Computed values

Task: estimate the PBEsol on HSE06 geometries result for Mg on Ga's site next to Mn on Ga's site in wurtzite GaN (P63mc) (charge 0, spin 3/2, about Cs symmetry, nucleus: Ga with 4 N at 1.94 to 1.98 Å, 3.17 Å from the atom with the most spin, mean of 2 alike) (remark: the isotropic part lacks core polarization).
Answer: A_iso(⁶⁹Ga) 14.6 MHz and Ga-69 dipolar hyperfine constant A_dip (A∥ = A_iso + 2A_dip) 0.94 MHz